Simulation summary

compound	symmetry	method	result
NiZrF6	R-3	r2SCAN meta-GGA	volume 16 Å³/atom
BaCdOTe	P6_3mc	r2SCAN meta-GGA	lowest optical phonon at the zone centre (negative if imaginary) 35.88 cm⁻¹; mean lattice thermal conductivity at 300 K 2.626 W/(m K); lattice thermal conductivity across the c axis at 300 K 3.209 W/(m K); lattice thermal conductivity along the c axis at 300 K 1.461 W/(m K); mean lattice thermal conductivity at 300 K with a single isotope of each element 2.649 W/(m K)